DFT results

Formula	Method	Energy change from the start [eV]
Si: silicon with 1 B and 1 C added, in charge state +1, structure a028a4	PBEsol	-1.57